crystal; symmetry; system; functional; remark; result
ordered Hf0.5Zr0.5O2; P-4m2, no. 115; (001) plane strained biaxially by +1.5%; PBEsol; without LO-TO splitting; highest zone-center phonon 643 cm-1
yttrium(II) oxide; F-43m, no. 216; (110) plane strained biaxially by +1%; PBE; -; "density of states within about 0.2 eV of the Fermi level 0.775 states/eV per atom; mean Fermi velocity 3.871 10⁵ m/s; energy relative to the unstrained cell 2.213 meV/atom; mean in-plane stress, positive in tension 1.781 GPa"
NiBr2; R-3m; +1.6% biaxial strain in the (0001) plane; r²SCAN+rVV10; -; magnetic moment 0.67 μB/atom
RuFe2Ni; P4/mmm; at 5 GPa; LDA; -; "density of states within about 0.2 eV of the Fermi level 1.329 states/eV per atom; spin polarisation near the Fermi level -13.87 %; largest spin moment on one atom 2.145 μB"
InAlO3; R32, no. 155; uniaxially strained by +2.25% along [1-100], zero transverse strain; LDA; -; electron effective mass 0.26 m_e
trigonal elemental selenium; -; -; PBE; -; lowest optical phonon at the zone centre (negative if imaginary) 86.86 cm⁻¹
ZrWMo2S8; Pmm2, no. 25; +2% axial strain in the [100] direction; PBEsol; -; theoretical band gap 0.00 eV
Ag2In; P63/mmc, no. 194; P = 2.5 GPa; PBE; -; volume 19.2 Å³/atom